formula  space group  theory  field gradient Vzz (Se) [×10²¹ V/m²]  field gradient's asymmetry (Se)  field gradient Vzz (S) [×10²¹ V/m²]  field gradient's asymmetry (S)  quadrupole coupling size (S) [MHz]  highest NQR line (S) [MHz]
Ag2CdSnSe2S2  Fmm2  r2SCAN+rVV10  27.6  0.61  10.6  0.27  17.8  9.00